Computed values

NbIr$_3$(110) (Pm$\bar{3}$m) covered by In(001) (I4/mmm), fit 4 was studied in r2SCAN+rVV10, where its work of separation equals 3.63 J/m2, its shortest nearest-neighbor distance across the interface equals 2.66 Å and its Φ(In) − Φ(NbIr$_3$) equals -0.590 eV.

Within r2SCAN+rVV10 with HSE06 band edges, P-43m Cu3TaS4(100) on Fm-3m Cs2PbCl6(100) is found to have a barrier height for holes going from Cu$_3$TaS$_4$ to Cs$_2$PbCl$_6$ of 1.60 eV and a barrier height for electrons going from Cs$_2$PbCl$_6$ to Cu$_3$TaS$_4$ of 2.02 eV.

CdS(110) (F$\bar{4}$3m) covered by PrAlO$_3$(11$\bar{2}$0) (R$\bar{3}$c) was studied in r2SCAN+rVV10, where its work of separation equals 0.827 J/m2, its shortest nearest-neighbor distance across the interface equals 2.21 Å and its interfacial dipole energy equals -0.191 eV.

Within r2SCAN+rVV10, Pnma P2O5(100) on Fm-3m Rb2Te(110) is found to have a work of separation of 0.152 J/m2, a shortest nearest-neighbor distance across the interface of 2.86 Å and an interfacial dipole energy of 0.281 eV.

a RuTa gate on ZrO$_2$ was studied in DFT-r2SCAN (remark: a learned potential made the glass), where its Φ$_m$ of the separated electrode equals 4.14 eV and its unrelaxed W$_{ad}$ equals 3.33 J/m2.

Within r2SCAN+rVV10 with HSE06 band edges, a CaI$_2$/ZrS$_3$ heterobilayer (remark: this method failed a lab check: barrier for holes) is found to have a barrier height for holes going from ZrS$_3$ to CaI$_2$ of 0.460 eV.

Within HSE06 + SOC, GaN/In0.125Al0.4375Ga0.4375N on GaN(0001) (remark: this method failed a lab check: barrier for holes) is found to have a barrier height for holes going from GaN to In$_{0.125}$Al$_{0.4375}$Ga$_{0.4375}$N of 0.212 eV.

KAs(010) (P2$_1$2$_1$2$_1$) covered by ZrSiO$_4$(100) (I4$_1$/amd) was studied in r2SCAN+rVV10, where its work of separation equals 0.304 J/m2, its shortest nearest-neighbor distance across the interface equals 2.63 Å and its interfacial dipole energy equals 1.08 eV.

a PtSn(10$\bar{1}$0) (P6$_3$/mmc)/CaZrO$_3$(100) (Pnma) Schottky contact was studied in r2SCAN+rVV10 with HSE06 band edges (remark: this method failed a lab check: a barrier's change between two metals on one substrate), where its n-type Schottky barrier height equals 1.63 eV and its p-type Schottky barrier height equals 4.00 eV.

a film of Cu$_2$CdGeTe$_4$(001) (I$\bar{4}$2m) on NiO(100) (Fm$\bar{3}$m) was studied in r2SCAN+rVV10 with HSE06 band edges, where its barrier height for holes going from Cu$_2$CdGeTe$_4$ to NiO equals 1.75 eV and its barrier height for electrons going from NiO to Cu$_2$CdGeTe$_4$ equals -2.36 eV.

Within DFT-r2SCAN, Hf3Co2Zn3 (P-62m) is found to have a ρ of 10.92 g/cm^3, an E$_{compound}$ − E$_{competing}$ phases of 55 meV atom⁻¹, a cohesive energy of 4.39 eV atom⁻¹ and a Fermi-level density of states of 0.62 per eV per atom.

Within r2SCAN+rVV10 with HSE06 band edges, a film of CaSnO$_3$(10$\bar{1}$4) (R$\bar{3}$) on CaHI(001) (P4/nmm), fit 2 is found to have a barrier height for holes going from CaSnO$_3$ to CaHI of -0.898 eV and a barrier height for electrons going from CaHI to CaSnO$_3$ of -0.00875 eV.